compound  space group  case  theory  remark  electron effective mass [electron masses]
GeCl2F3I  Cmce, #64  -  r²SCAN+D3(BJ)  doubtful  0.98
bismuth diselenide  C2/m, #12  -3.6% axial strain in the [010] direction  rev-vdW-DF2  -  0.20
PbHg3Se3Te  Pmm2  -  r2SCAN  -  0.22
scheelite-type strontium molybdate  -  at p = 4 GPa  GLLB-SC  -  3.20
cubic strontium stannate  -  under biaxial strain of +1.5% in the (111) plane  GLLB-SC  -  0.25
CaSiSeO6  P312, #149  -  HSE06  -  0.64
NbTaK2O6  Cm, #8  +1% axial strain in the [001] direction  TASK  doubtful  0.69
Al5Ga3Sb7As  R3m, #160  -  BEEF-vdW  doubtful: the gap is so narrow that the bands may be inverted  0.04
C24H20Si  P-421c, #114  under biaxial strain of +0.5% in the (110) plane  r²SCAN+D3(BJ)-ATM  -  1.86
C6H4Br2O2S  Pc, #7  (001)-plane biaxial strain: +2%, cell clamped out of plane  rVV10  doubtful  0.93
hafnium tetrachloride  P2/c, #13  -  SCAN  -  2.58
NbSeSH  R3m  -3% uniaxial strain along [11-20]  r²SCAN+D3(BJ)  doubtful  0.68